Task: estimate the r2SCAN result for monoclinic NiCu2 (C2/m).
Answer: average net Bader charge per Ni atom -0.05 e and average net Bader charge per Cu atom 0.03 e

Task: estimate the r2SCAN result for orthorhombic AuSb2P (Pmm2).
Answer: average net Bader charge per Au atom -0.56 e, average net Bader charge per Sb atom 0.62 e and average net Bader charge per P atom -0.68 e